With PBEsol on rescaled r2SCAN geometries, we obtain for a free-standing (110) slab, 3.11 nm thick, of copper dialuminide (CuAl2) in I4/mcm (29 atomic layers, Al termination on both faces, as-cut d_12 = 1.35 Å to the subsurface Al layer, ordered H overlayer on the top face, coverage 4.9 atoms nm⁻²) (remark: not checked against measurements) an adsorption energy per H atom (against ½ H2, negative if bound, without zero-point energy) of -0.37 eV.